Calculated properties

According to PBEsol, rock-salt NpTe has an a-axis lattice constant of 6.099 angstrom. Experimentally, it has a = 6.198 Å (NaCl type).

According to r2SCAN, a neutral zinc monovacancy (V<sub>Zn</sub>) in OTi<sub>2</sub>Zn (#11) (32-site supercell) has an average outward breathing displacement of the defect's nearest neighbours of -0.074 angstrom and a maximum atomic displacement in the host lattice of 0.251 angstrom.

At the MS1 level, a hafnium atom occupying a titanium lattice site (Hf<sub>Ti</sub>) (site 2 of 3) in Al<sub>2</sub>N<sub>3</sub>Ti<sub>5</sub> (#166) (site fraction 1/20) shows a N(E) within ~0.4 eV of E<sub>F</sub> of 0.424 states/eV per atom.

At the r2SCAN level, N substituting for Te (12-fold site) in Pd20Te7 (R-3) (1 in 7) shows a N(E) within ~0.4 eV of E<sub>F</sub> of 0.512 states/eV per atom.

At the HSE06 level, Au2AgPd7Sn2 (Cm) (remark: doubtful) shows a ΔE<sub>mix</sub> vs. Amm2 AuAg<sub>4</sub>Sn and Amm2 AuPd<sub>4</sub>Sn of -21.25 meV per atom.

According to PBEsol, the (110) surface of LuZn2 (Imma) (7.3 Å film) has a N(E) within ~0.2 eV of E<sub>F</sub> of 0.610 states/eV per atom.

According to PBEsol+D3(BJ), the (010) surface of BeCdSe2 (Pmc21) (13.9 Å film) has a VBM depth below vacuum of 5.4 eV.

At the PBEsol level, Ag<sub>2</sub>InZn (#139) shows a C13 of 84.13 GPa, a C33 of 110.3 GPa, a C44 of 24.24 GPa, a Poisson's ratio (Voigt–Reuss–Hill average) of 0.407, an isotropic aggregate V<sub>P</sub> of 3.530 km s⁻¹ and a S-wave velocity of the polycrystalline material of 1.400 km s⁻¹.